At the r2SCAN+rVV10 level, C3H3O3N2Br (#11) shows a mean atoms-in-molecules (AIM) charge on C of 0.74 e, a mean atoms-in-molecules (AIM) charge on H of 0.08 e, a mean atoms-in-molecules (AIM) charge on O of -0.66 e, a mean atoms-in-molecules (AIM) charge on N of -0.31 e and a mean atoms-in-molecules (AIM) charge on Br of 0.14 e.
According to DFT-r2SCAN, the Mn-Al compound Mn2Al9 (#14) has a formation energy of -0.07 eV atom⁻¹.
According to DFT-r2SCAN, AcMoO4Br (C2/m) has an EFG Vzz (Br) of 6.16 ×10²¹ V/m², a η of the EFG at Br of 0.03, a magnitude of e²qQ/h at the Br site of 46.0 MHz and a highest Br NQR frequency of 23.0 MHz.
According to r2SCAN+rVV10, wurtz-stannite Ag2CdSnS4 has a n(Sn 5p) per atom summed over filled states of 2.0, a n(S 3p) per atom summed over filled states of 4.9 and an occupied S 3p band centre relative to the VBM of -3.06 eV.
According to DFT-r2SCAN, Y3MgSc3Se8 (R-3m) has a bare intraband plasma frequency ħω_p of 3.96 eV, a lowest of the three principal unscreened plasma energies of 3.79 eV, a ħω of the lowest plasmon of 17.57 eV, a solar absorptivity of the opaque material of 60 %, a daylight transmittance of a 10 nm film of 88 % and a width of the photon-energy range with hyperbolic dispersion of 0.00 eV.
According to DFT-r2SCAN, the Hf-Zr-In compound Hf5ZrIn6 (#71) has a ħω_p of 4.90 eV, an rms band velocity at the Fermi level of 6.10 ×10⁵ m/s, a ρ0λ product of 13.0 ×10⁻¹⁶ Ω m², a lowest plasma frequency ωp of 4.16 eV, a highest plasma frequency ωp in any direction of 5.34 eV and a ρ0λ along the best axis of 11.2 ×10⁻¹⁶ Ω m².
According to DFT-r2SCAN, Sc2BC2 (I4/mmm) has a n(Sc 3d) per atom summed over filled states of 1.7, a normalized first moment of the occupied Sc 3d projected density of states about EF of -2.93 eV, a n(B 2p) per atom summed over filled states of 2.4, a n(C 2p) per atom summed over filled states of 3.5 and a normalized first moment of the occupied C 2p projected density of states about EF of -3.50 eV.
At the r2SCAN+rVV10 level, potassium cobalt uranium telluride (KCoUTe3) (#63) shows a total magnetic moment per atom of 0.00 μB per atom.
At the DFT-r2SCAN level, MgZn17In (R3m) shows an EFG Vzz (Mg) of 0.57 ×10²¹ V/m², a η of the EFG at Mg of 0.00, a magnitude of e²qQ/h at the Mg site of 2.77 MHz, a highest Mg NQR frequency of 0.830 MHz, an EFG Vzz (In) of 6.21 ×10²¹ V/m² and a η of the EFG at In of 0.00.
According to r2SCAN+rVV10, La5GeSe4 (#87) has an absorptive part of the interband relative permittivity at 0.5 eV of 11, an absorptive part of the interband relative permittivity at 0.75 eV of 3.2, an absorptive part of the interband relative permittivity at 1 eV of 1.6, an absorptive part of the interband relative permittivity at 1.25 eV of 1.4, an absorptive part of the interband relative permittivity at 1.5 eV of 3.2 and an absorptive part of the interband relative permittivity at 2 eV of 5.5.
According to r2SCAN + spin-orbit coupling, Cs4SrF6 (R-3c) has a valence-band spin splitting Δv of 0.00 meV, a VB spin-splitting coefficient α of 0.00 eV Å, a conduction-band spin splitting of 0.00 meV and a spin-splitting coefficient α for conduction electrons of 0.00 eV Å.
According to DFT-HSE06, BaCdS2 (Pnma) has a calculated bandgap of 2.64 eV.
According to DFT-r2SCAN, the Zr-In compound Zr8In (#139) has a n(Zr 4d) per atom summed over filled states of 3.1, a normalized first moment of the occupied Zr 4d projected density of states about EF of -1.34 eV, a n(In 5s) per atom summed over filled states of 1.2, a normalized first moment of the occupied In 5s projected density of states about EF of -6.09 eV, a n(In 5p) per atom summed over filled states of 2.6 and a normalized first moment of the occupied In 5p projected density of states about EF of -2.15 eV.
At the DFT-r2SCAN level, the Sc-Ni-Al compound Sc3Ni7Al2 (#166) (remark: metallic, and in good metals electrons carry most of the heat) shows a K/μ of 1.99, a speed of sound (longitudinal) of 6.44 km s⁻¹, a shear wave velocity of 3.53 km s⁻¹, a mean acoustic wave velocity of 3.93 km s⁻¹, a TD of 491 K and a lower limit of lattice thermal conductivity of 1.3 W m⁻¹ K⁻¹.
At the r2SCAN+U level, Ba2Co(BO3)2 (C2/m) shows a n(O 2p) per atom summed over filled states of 5.1 and an occupied O 2p band centre relative to the VBM of -3.03 eV.
At the DFT-HSE06 level, potassium silver gallium fluoride (KAg2GaF6) (#14) shows a calculated minimum direct band gap of 4.09 eV and a calculated band-gap energy (incl. SOC) of 3.92 eV.
According to DFT-r2SCAN, iron aluminum germanide (Fe2AlGe) (#123) has a normalized volume derivative of the magnetic moment, (V/M)(dM/dV) of 2.39 and a B of 115 GPa.
At the DFT-r2SCAN level, the Sc-Mg-Pd compound ScMgPd (#107) shows an absorptive part of the interband relative permittivity at 0.5 eV of 49, an absorptive part of the interband relative permittivity at 0.75 eV of 57, an absorptive part of the interband relative permittivity at 1 eV of 41, an absorptive part of the interband relative permittivity at 1.25 eV of 26, an absorptive part of the interband relative permittivity at 1.5 eV of 21 and an absorptive part of the interband relative permittivity at 2 eV of 13.
At the DFT-r2SCAN level, the V-Cu compound V9Cu (#65) shows a calculated bandgap of 0.00 eV.
According to r2SCAN+rVV10, rubidium cobalt iron selenide (Rb2CoFeSe4) (#70) has a magnetic moment at the Co site of -2.16 Bohr magnetons and a magnetic moment at the Fe site of 3.25 Bohr magnetons.
According to DFT-r2SCAN, the Ru-Pt-Al compound Ru5PtAl6 (#71) has an average interband ε₂ between 800 and 2500 nm of 11.
According to DFT-r2SCAN, the La-Mn-Al compound LaMn2Al9 (#191) has a magnitude of e²qQ/h at the Mn site of 20.2 MHz and a highest Mn NQR frequency of 6.05 MHz.
At the r2SCAN+rVV10 shifted to the HSE06 gap level, rubidium lithium zinc chloride (RbLiZnCl4) (#11) shows a n (E ∥ b, λ = 589 nm) of 1.68, a refractive index for 589 nm light polarised at an angle of 8° to the a-axis of 1.70 and a refractive index (589 nm, nearly ⊥ ab plane) of 1.70.
At the DFT-r2SCAN level, the Ba-Ir-Al compound BaIrAl3 (#74) shows a density of electronic states at εF of 0.23 per eV per atom.